DFT results

| Crystal | Space group | Case | Theory | Remark | Highest Γ-point phonon frequency [cm-1] |
|---|---|---|---|---|---|
| Hg5SSe4 | I-4m2 | - | Stillinger-Weber (force field) | without LO-TO splitting | 336 |
| ordered Cd0.25Hg0.5Zn0.25Te0.25S0.75 | Amm2, #38 | +4.5% shear strain between [010] and [001] | GAM | without LO-TO splitting | 259 |